DFT results

Q: What does PET-OMAD-S (machine-learned potential) give for ordered SrS0.5Se0.5 in #160?
A: The volume is 28.3 Å³ per atom.

Task: estimate the r2SCAN result for AgSnSb in #216.
Answer: lattice constant a 6.809 Å, density 7.331 g/cm³ and mean distance to the nearest neighbour 2.948 Å

Task: estimate the r2SCAN+SOC result for Sc2HgIn in #225.
Answer: density of states within about 0.2 eV of the Fermi level 0.863 states/eV per atom and mean Fermi velocity 2.773 10⁵ m/s

Task: estimate the r2SCAN+SOC result for Rb4MgP2 in #166.
Answer: volume 41.2 Å³ per atom

Q: What does rVV10 give for 1T-VSe2 in P-3m1?
A: The net moment is 0.26 μB per atom.

Q: What does LDA give for ordered Ba0.5Sr1.5GeSe4 in #6?
A: The hole mass (harmonic mean over directions) is 0.417 m_e.

Q: What does optB88-vdW give for Ca2Pd3In in #166?
A: The volume is 20.7 Å³ per atom.

Q: What does r2SCAN give for Cu2OSe in #122 (remark: without LO-TO splitting)?
A: The top optical phonon is 459 cm⁻¹.